Task: estimate the r²SCAN+rVV10 result for a single Co adatom on Ta(110) with 0.25 ML Bi substituted into the top layer (remark: the adatom is metastable, as it's lower once it enters or rearranges the surface; probably depends on the cell's size; functionals disagree on its spin; the added element's arrangement is assumed).
Answer: place-exchange energy with a surface atom -1.670 eV

Q: What does PBEsol give for an osmium adatom on ruthenium (10-10) (remark: functionals disagree on its spin)?
A: The place-exchange energy with a surface atom is -0.706 eV.

Task: estimate the r²SCAN+rVV10 result for a single Si adatom on Cu(110).
Answer: place-exchange energy with a surface atom 0.051 eV

Task: estimate the PBEsol result for a single W adatom on Mo(110) with Cr in a quarter of its top layer (remark: the added element's arrangement is assumed).
Answer: place-exchange energy with a surface atom -0.502 eV